* (010) YLa<sub>5</sub>Sb<sub>6</sub> surface in No. 12, d<sub>slab</sub> = 6.8 Å: r2SCAN+SOC (remark: doubtful) DOS near E<sub>F</sub> (about ±0.2 eV) 0.454 states/eV per atom